First-principles data

| Crystal | Space group | Method | Result |
|---|---|---|---|
| Si3GeO8 | Pmmm | r²SCAN+D3(BJ) | enthalpy of formation -2.6 eV/atom |
| InGaGe₂O₇ | Imma | hybrid DFT (HSE06) | volume per atom 10 Å³ per atom |